| crystal | system | theory | remark | result |
|---|---|---|---|---|
| Si(100)-(2×1), with one H on each dimer atom | reaction Si-H* + TaCl5 → Si-Cl* + TaHCl4 (ligand's swap with surface hydrogen), 1.18 nm² cell | r2SCAN+rVV10 | not checked against measurements | activation energy from the adsorbed state 1.06 eV; ETS relative to the separated reactants 0.29 eV; reverse activation energy relative to the adsorbed products 0.36 eV; overall activation energy (maximum energy increase from any state to any later state, including desorption) 1.14 eV |
| amorphous Ga-Zn oxide (Ga:Zn = 1:2) | O atom (bonded to 2 Ga and 1 Zn; 2.82 Å from the defect) at interstitial H (charge -1; as H on metal; nearest metals Zn at 1.7 Å, Ga at 1.7 Å, Ga at 2.7 Å, Zn at 2.8 Å and Zn at 3.1 Å) | HSE06 on r2SCAN geometries | such values missed their lab check; a learned potential made the glass; usually not the lowest form at this charge | ¹⁷O C_Q 3.32 MHz |